Calculated properties

| compound | space group | theory | result |
|---|---|---|---|
| Tl2C2O4 | P21/c | r²SCAN | Tl 6s orbital occupancy per atom 1.8; occupied Tl 6s band centre relative to the VBM -2.99 eV; Tl 6p orbital occupancy per atom 0.6; occupied Tl 6p band centre relative to the VBM -3.43 eV; C 2p orbital occupancy per atom 1.9; occupied C 2p band centre relative to the VBM -6.69 eV |
| Ag4AuBi | Pmma | r²SCAN | Bi 6p orbital occupancy per atom 3.6; centroid of the occupied Bi 6p PDOS (EF = 0) -3.04 eV |
| Rb2OsBr4F2 | C2/m | r2SCAN+rVV10 | Rb 4p orbital occupancy per atom 6.0; occupied Rb 4p band centre relative to the VBM -10.24 eV; Os 5d orbital occupancy per atom 5.9; occupied Os 5d band centre relative to the VBM -3.37 eV; Br 4p orbital occupancy per atom 5.4; occupied Br 4p band centre relative to the VBM -2.69 eV |
| Rb3Co2PaO6 | C2/m | r2SCAN+U | Rb 4p orbital occupancy per atom 5.9; occupied Rb 4p band centre relative to the VBM -11.04 eV; Co 3d orbital occupancy per atom 7.2; occupied Co 3d band centre relative to the VBM -2.85 eV; Pa 6d orbital occupancy per atom 1.7; occupied Pa 6d band centre relative to the VBM -3.58 eV |
| MnCuAu4 | C2/m | r²SCAN | Mn 3d orbital occupancy per atom 5.5; centroid of the occupied Mn 3d PDOS (EF = 0) -3.44 eV; Cu 3d orbital occupancy per atom 9.8; centroid of the occupied Cu 3d PDOS (EF = 0) -2.48 eV; Au 5d orbital occupancy per atom 9.7; centroid of the occupied Au 5d PDOS (EF = 0) -4.69 eV |
| Sr2Pd4AgIn3 | P-4m2 | r²SCAN | Pd 4d orbital occupancy per atom 9.5; centroid of the occupied Pd 4d PDOS (EF = 0) -2.91 eV; Ag 4d orbital occupancy per atom 9.9; centroid of the occupied Ag 4d PDOS (EF = 0) -4.68 eV; In 5s orbital occupancy per atom 1.4; centroid of the occupied In 5s PDOS (EF = 0) -5.72 eV |
| Zr3BBi | Cmcm | r²SCAN | Zr 4d orbital occupancy per atom 3.0; centroid of the occupied Zr 4d PDOS (EF = 0) -1.84 eV; B 2p orbital occupancy per atom 2.6; centroid of the occupied B 2p PDOS (EF = 0) -2.01 eV; Bi 6s orbital occupancy per atom 1.6; centroid of the occupied Bi 6s PDOS (EF = 0) -11.66 eV |
| Sr2Ca3Ag2 | C2/m | r²SCAN | Ag 4d orbital occupancy per atom 9.9; centroid of the occupied Ag 4d PDOS (EF = 0) -5.05 eV |
| LaNi4CuGa2 | R-3m | r²SCAN | Cu 3d orbital occupancy per atom 9.7; centroid of the occupied Cu 3d PDOS (EF = 0) -3.15 eV; Ga 4s orbital occupancy per atom 1.3; centroid of the occupied Ga 4s PDOS (EF = 0) -7.26 eV; Ga 4p orbital occupancy per atom 2.6; centroid of the occupied Ga 4p PDOS (EF = 0) -3.50 eV |
| Rb2SiBrCl5 | I4mm | r2SCAN+rVV10 | Rb 4p orbital occupancy per atom 6.0; occupied Rb 4p band centre relative to the VBM -8.91 eV; Si 3p orbital occupancy per atom 2.1; Br 4p orbital occupancy per atom 5.4; occupied Br 4p band centre relative to the VBM -1.18 eV; Cl 3p orbital occupancy per atom 5.5 |
| Ba2LaSbO6 | R-3 | r²SCAN | Sb 5s orbital occupancy per atom 0.7; occupied Sb 5s band centre relative to the VBM -6.76 eV; Sb 5p orbital occupancy per atom 1.1; occupied Sb 5p band centre relative to the VBM -3.62 eV; O 2p orbital occupancy per atom 5.1; occupied O 2p band centre relative to the VBM -1.41 eV |
| KHgAlF6 | P-31c | r²SCAN | F 2p orbital occupancy per atom 5.7; occupied F 2p band centre relative to the VBM -2.15 eV |
| Y3RuCu2 | P4/mmm | r²SCAN | Y 4d orbital occupancy per atom 2.2; centroid of the occupied Y 4d PDOS (EF = 0) -2.02 eV; Ru 4d orbital occupancy per atom 7.5; centroid of the occupied Ru 4d PDOS (EF = 0) -1.78 eV; Cu 3d orbital occupancy per atom 9.7; centroid of the occupied Cu 3d PDOS (EF = 0) -3.20 eV |
| Ca8Pd2Bi | C2/m | r²SCAN | Pd 4d orbital occupancy per atom 9.7; centroid of the occupied Pd 4d PDOS (EF = 0) -3.07 eV; Bi 6s orbital occupancy per atom 1.9; centroid of the occupied Bi 6s PDOS (EF = 0) -11.02 eV; Bi 6p orbital occupancy per atom 4.9; centroid of the occupied Bi 6p PDOS (EF = 0) -2.55 eV |
| C28H28CoN2O12 | P-1 | r2SCAN+rVV10 | C 2p orbital occupancy per atom 2.6; occupied C 2p band centre relative to the VBM -6.21 eV; O 2p orbital occupancy per atom 4.8; occupied O 2p band centre relative to the VBM -4.63 eV |
| Ca2ZnIn3 | Cm | r²SCAN | Zn 3d orbital occupancy per atom 10; centroid of the occupied Zn 3d PDOS (EF = 0) -7.46 eV; In 5s orbital occupancy per atom 1.3; centroid of the occupied In 5s PDOS (EF = 0) -5.81 eV; In 5p orbital occupancy per atom 2.8; centroid of the occupied In 5p PDOS (EF = 0) -2.40 eV |
| ScHf2Fe4Si4 | C2/m | r²SCAN | Si 3p orbital occupancy per atom 3.1; centroid of the occupied Si 3p PDOS (EF = 0) -3.63 eV |
| Ca3PuS4 | P4/mmm | r²SCAN | Pu 6d orbital occupancy per atom 2.1; Pu 5f orbital occupancy per atom 5.6; centroid of the occupied Pu 5f PDOS (EF = 0) -0.75 eV; S 3p orbital occupancy per atom 5.1; centroid of the occupied S 3p PDOS (EF = 0) -4.31 eV |
| CaTeO4 | Pbcn | r²SCAN | Te 5s orbital occupancy per atom 0.7; occupied Te 5s band centre relative to the VBM -9.21 eV; Te 5p orbital occupancy per atom 1.3; occupied Te 5p band centre relative to the VBM -5.05 eV; O 2p orbital occupancy per atom 5.1; occupied O 2p band centre relative to the VBM -2.05 eV |
| Y2RhIr3Si4 | P-4m2 | r²SCAN | Y 4d orbital occupancy per atom 2.1; centroid of the occupied Y 4d PDOS (EF = 0) -2.93 eV; Rh 4d orbital occupancy per atom 8.4; centroid of the occupied Rh 4d PDOS (EF = 0) -3.25 eV; Ir 5d orbital occupancy per atom 8.1; centroid of the occupied Ir 5d PDOS (EF = 0) -3.49 eV |
| AgPbBiSe3 | P21/m | r2SCAN+rVV10 | Ag 4d orbital occupancy per atom 9.8; occupied Ag 4d band centre relative to the VBM -3.79 eV; Pb 6s orbital occupancy per atom 2.0; occupied Pb 6s band centre relative to the VBM -7.52 eV; Pb 6p orbital occupancy per atom 1.6; Bi 6s orbital occupancy per atom 2.0 |
| BaInSn3 | Cmcm | r²SCAN | Sn 5s orbital occupancy per atom 1.5; centroid of the occupied Sn 5s PDOS (EF = 0) -7.21 eV; Sn 5p orbital occupancy per atom 2.8; centroid of the occupied Sn 5p PDOS (EF = 0) -2.78 eV |
| K2FeC4O4 | Fddd | r²SCAN | O 2p orbital occupancy per atom 4.6; occupied O 2p band centre relative to the VBM -6.20 eV |
| AcNiF6 | C2/m | r2SCAN+U | F 2p orbital occupancy per atom 5.5; occupied F 2p band centre relative to the VBM -2.87 eV |